Calculated properties

[PBEsol] AlZr3C2 MAX phase, Ca dopant on a Zr site (6-fold site), 1 in 18: substitution energy E_sub = 3.68 eV